DFT results

Mn solute in Ru1 Ti1 (Pm-3m, #221) (rich limits set by the pure elements or spontaneous vacancies, ignoring other compounds) was studied in r2SCAN (remark: this method missed its lab check; this route is in doubt), where its activation energy for Ru-vacancy-mediated diffusion at equilibrium under Ru-rich conditions, referenced to the most stable site equals 8.81 eV and its equilibrium Ea for Ru-vacancy-assisted diffusion from the ground-state site, Ti-rich equals 5.45 eV.
Dissolved Sc in RuAl (Pm-3m) (rich limits set by the pure elements or spontaneous vacancies, ignoring other compounds) was studied in PBEsol on r²SCAN geometries (remark: the same calculation in r2SCAN missed its lab check; this route is in doubt), where its activation energy for Ru-vacancy-mediated diffusion at equilibrium under Ru-rich conditions, referenced to the most stable site equals 5.20 eV, its equilibrium Ea for Al-vacancy-assisted diffusion from the ground-state site, Ru-rich equals 5.74 eV, its equilibrium Ea for Ru-vacancy-assisted diffusion from the ground-state site, Al-rich equals 2.64 eV and its activation energy for Al-vacancy-mediated diffusion at equilibrium under Al-rich conditions, referenced to the most stable site equals 8.20 eV.